* orthorhombic La₂RhCuZn₄ (Amm2): r2SCAN meta-GGA mean Bader charge on lanthanum atoms 1.36 e, mean Bader charge on rhodium atoms -1.10 e, mean Bader charge on copper atoms -0.63 e, mean Bader charge on zinc atoms -0.25 e
* tetragonal CrFe₂Pt₉ (P4/mmm): r2SCAN meta-GGA mean Bader charge on chromium atoms 1.17 e, mean Bader charge on iron atoms 1.05 e, mean Bader charge on platinum atoms -0.36 e